Simulation summary

According to r2SCAN, SiC (P63mc) (4H polytype, in compression along [2-1-10], other stresses relaxed) has an ε_trans (⊥ load, ⊥ [0001]) at ε_axial = −12% of 2.2 %, an ε_trans (⊥ load, ⊥ [0001]) at ε_axial = −14% of 2.5 % and an ε_trans (⊥ load, ⊥ [0001]) at ε_axial = −16% of 2.8 %.

According to HSE06 on r²SCAN geometries, a Ga atom (bonded to 4 O; 3.30 Å from the defect) at interstitial H (charge -1; as a hydroxyl; nearest metals Zn at 2.6 Å, Zn at 2.7 Å, In at 2.7 Å, Ga at 3.1 Å and Ga at 3.3 Å) in InGaZnO4 in the amorphous state (remark: such values missed their lab check; a learned potential made the glass; metals trap two of the electrons, and in HSE06 such forms are almost never as stable as charge +1; includes a lasting rearrangement of the glass; the sign means little, as η is near 1) has a ⁷¹Ga C_Q of -15.7 MHz.